Computed values

RPBE//rev-vdW-DF2 predicts that Al(CH₃)* on Al/Rh-terminated RhAl(110) precovered with 5.9 P*/nm² (surface cell area 1.01 nm²) (remark: the same calculation in rev-vdW-DF2 missed its lab check on clean surfaces; the surface itself rearranges) has a formation energy relative to Al(s), CH₄(g) and H₂(g) of -0.49 eV and a coverage-induced change in adsorption energy from the clean surface (positive if weaker) of 0.15 eV.